DFT results

formula	space group	theory	result
GeMn3Sc2	Ama2	r2SCAN	states at the Fermi level per eV per atom of its element (Sc 3d) 0.62; states at the Fermi level per eV per atom of its element (Mn 3d) 0.59; states at the Fermi level per eV per atom of its element (Ge 4s) 0.015; states at the Fermi level per eV per atom of its element (Ge 4p) 0.11
MgRuZn3	P2/m	r2SCAN	states at the Fermi level per eV per atom of its element (Ru 4d) 1.03; states at the Fermi level per eV per atom of its element (Zn 3d) 0.009
AlMoV14	P4/mmm	r2SCAN	states at the Fermi level per eV per atom of its element (V 3d) 1.32; states at the Fermi level per eV per atom of its element (Mo 4d) 0.62; states at the Fermi level per eV per atom of its element (Al 3p) 0.45
CaCoAgP	P4/nmm	r2SCAN	states at the Fermi level per eV per atom of its element (Ca 3d) 0.37; states at the Fermi level per eV per atom of its element (Co 3d) 0.78; states at the Fermi level per eV per atom of its element (Ag 4d) 0.029; states at the Fermi level per eV per atom of its element (P 3p) 0.34
CaInOY2	P4/mmm	r2SCAN	states at the Fermi level per eV per atom of its element (Ca 3d) 0.31; states at the Fermi level per eV per atom of its element (Y 4d) 0.79; states at the Fermi level per eV per atom of its element (In 5s) 0.001; states at the Fermi level per eV per atom of its element (In 5p) 0.016; states at the Fermi level per eV per atom of its element (O 2p) 0.022
Au4Cu5Ta	P4/mmm	r2SCAN	states at the Fermi level per eV per atom of its element (Ta 5d) 1.23; states at the Fermi level per eV per atom of its element (Cu 3d) 0.12; states at the Fermi level per eV per atom of its element (Au 5d) 0.075
CoMoTiV	F-43m	r2SCAN	states at the Fermi level per eV per atom of its element (Ti 3d) 0.25; states at the Fermi level per eV per atom of its element (V 3d) 0.54; states at the Fermi level per eV per atom of its element (Mo 4d) 0.24; states at the Fermi level per eV per atom of its element (Co 3d) 0.23
Ca2Ag4Zn3In	P-4m2	r2SCAN	states at the Fermi level per eV per atom of its element (Ca 3d) 0.59; states at the Fermi level per eV per atom of its element (Ag 4d) 0.042; states at the Fermi level per eV per atom of its element (Zn 3d) 0.006; states at the Fermi level per eV per atom of its element (In 5s) 0.069; states at the Fermi level per eV per atom of its element (In 5p) 0.67